Simulation summary

- SiS2-type beryllium chloride, +2% equibiaxial strain in (100), other strain components zero: r2SCAN+D3(BJ) electron effective mass m* 0.66 mₑ
- rhombohedral LaInSc2O6 (space group R3): PW91 electron effective mass m* 0.59 mₑ
- rhombohedral ScLu2AlO6 (space group R3): DFT (PBE) electron effective mass m* 0.72 mₑ
- monoclinic InAl5PAs5 (space group Cm): DFT (LDA) (remark: doubtful) electron effective mass m* 0.32 mₑ
- orthorhombic CaZn3O4 (space group Amm2), +1% (010) biaxial strain: mBJ electron effective mass m* 0.40 mₑ
- orthorhombic PZO (space group Amm2), -1.6% (010) biaxial strain: DFT (PBEsol) electron effective mass m* 0.33 mₑ
- ilmenite-type MnGeO3 (space group R-3), at 5 GPa: DFT (PBEsol) electron effective mass m* 0.33 mₑ
- wurtzite aluminum antimonide: DFT (PBE) electron effective mass m* 0.15 mₑ; vs experimental value: AlSb (F-43m): electron mass 0.3 m_e (mean value)